Calculated properties

When the decomposition of surface-bound SiCl(CH₃)₃ to surface-bound Si(CH₃)₃ and chlorine adatom on Ru(0001) is calculated with harmonic transition-state theory on RPBE//rev-vdW-DF2 (remark: the reactant is unbound in this method, so this means little), the log10 of the forward rate constant in s⁻¹ (200 °C) is 2.9, the log10 of the forward rate constant in s⁻¹ (300 °C) is 4.5 and the log10 of the forward rate constant in s⁻¹ (400 °C) is 5.6.